First-principles data

crystal & case & method & remark & shortest Ru–O bond [Å] & maximum Ru–O bond length [Å] & Ru(adsorbate)-As(surface) bond distance [Å] & height above the topmost non-hydrogen atom of the adsorbate-free surface [Å] \\
\hline
bare In$_{0.5}$Ga$_{0.5}$As (110) substrate & Ru atom (bonded to 4 O, and to As of the surface) of intact adsorbed RuO4, areal coverage of 0.69 per square nanometer & r²SCAN+rVV10 & the alloy is an ordered stand-in; a bond of the surface opens & 1.65 & 1.94 & 2.43 & 0.7 \\